* amorphous SiBCN with 8% H (modelled as Si28B24N54C8H10), reaction B-C + HF → B-F + H-C of one molecule with one B-C bond, at one 1.59 Å bond picked for a low transition state, with the attacked B bonded to 2 N and 1 C, and the leaving C to 3 B and 1 Si at angles of 99°, 116° and 126° to the bond: r²SCAN+rVV10 (remark: this method missed its lab check on reaction energies; the glass is a bond-switching model; this glass's gap and easiest reactions may be those of defects) free energy of reaction (each gas at 1 bar, 25 °C) -1.47 eV, free energy of reaction (each gas at 1 bar, 400 °C) -0.86 eV, free energy of reaction (each gas at 1 bar, 900 °C) -0.07 eV
* B4C (Cm), H on C's site, on the 2a site with 4 B neighbours at a mean 1.56 Å: DD-RSH-CAM (remark: this method missed its lab check) transition level above valence band (+1/0) 0.48 eV, transition level below conduction band (+1/0) 3.53 eV, transition level above valence band (0/-1) 1.03 eV, transition level below conduction band (0/-1) 2.98 eV
* F–V pair (neutral atoms, isolated), minimum-energy electronic state among those found: scalar-relativistic r²SCAN highest occupied orbital energy (0.4 Å apart) -4.25 eV, highest occupied orbital energy (0.45 Å apart) -3.97 eV, highest occupied orbital energy (0.5 Å apart) -3.48 eV, highest occupied orbital energy (0.6 Å apart) -3.34 eV, highest occupied orbital energy (0.7 Å apart) -3.02 eV, highest occupied orbital energy (0.8 Å apart) -2.37 eV
* D022 Al3Ti (I4/mmm), D0_22 structure, (101) single crystal, transport along [010], fully diffuse surface scattering (p = 0): r²SCAN + a Boltzmann size-effect model (remark: not checked against measurements; its bulk resistivity comes from a calculation that missed its lab check) square-wire resistivity at 295 K (5 nm wide) 41.1 μΩ cm, square-wire resistivity at 295 K (10 nm wide) 25.3 μΩ cm, square-wire resistivity at 295 K (20 nm wide) 17.1 μΩ cm
* diamond (C), H interstitial (H_i), charge 0, spin 1/2, about D3d symmetry, nucleus: C with 4 C at 1.48 to 1.55 Å, 1.48 Å from the atom with the most spin, mean of 6 alike: HSE06 principal ¹³C hyperfine value (smallest in size) -15.0 MHz, principal ¹³C hyperfine value (middle in size) -16.4 MHz, principal ¹³C hyperfine value (largest in size) -17.5 MHz, core-polarization part of the isotropic ¹³C hyperfine coupling 2.16 MHz
* tetragonal (P42/nmc) Hf0.5Zr0.5O2 with Ge on 6.25% of the cation sites, clamped to the polar phase's (111) plane at +3% biaxial strain, in its own lowest orientation, one quasi-random Hf15Zr15Ge2O64 cell: PBEsol (remark: not checked against measurements; the tetragonal cell is distorted, and is tetragonal only on average) shortest edge of the pseudocubic cell 5.072 Å, middle edge of the pseudocubic cell 5.133 Å, longest edge of the pseudocubic cell 5.239 Å
* non-crystalline In–Ga–Zn oxide with [In]:[Ga]:[Zn] = 5:1:6, O atom (bonded to 3 In and 1 Zn; 2.91 Å from the defect) at an O vacancy (charge 0; the missing O was bonded to 2 In and 2 Zn; nearest metals Zn at 2.1 Å, In at 2.3 Å, Zn at 2.3 Å, In at 2.5 Å and Zn at 2.9 Å): LAK on r²SCAN geometries (remark: such values missed their lab check; a learned potential made the glass; it may ionize in a larger cell) quadrupole coupling C_Q of ¹⁷O -1.94 MHz
* monoclinic InGaZnO4 (P2/m), Se-for-O substitution (Se_O), Ga and Zn ordered in rows, charge +3, spin 1/2, on the O site with 1 Ga and 3 In at a mean 2.15 Å, about C1 symmetry, nucleus: Ga with 4 O at 1.81 to 1.93 Å and 1 Se at 2.63 Å, 2.63 Å from the atom with the most spin: HSE06 (remark: this charge is never the stable one) net spin on the atom (in its Voronoi cell) 0.015 electrons, net s spin on the atom (in its PAW sphere) -0.001 electrons, net d spin on the atom (in its PAW sphere) 0.005 electrons